amorphous InGaZnO4, Ga atom (bonded to 4 O; 3.25 Å from the defect) at interstitial H (charge +1; as a hydroxyl; nearest metals Zn at 2.4 Å, Zn at 2.5 Å, Zn at 2.6 Å, In at 2.7 Å and Zn at 2.9 Å) by LAK on r2SCAN geometries (remark: such values missed their lab check; a learned potential made the glass; includes a lasting rearrangement of the glass) => nuclear quadrupole coupling constant C_Q of ⁷¹Ga 16.3 MHz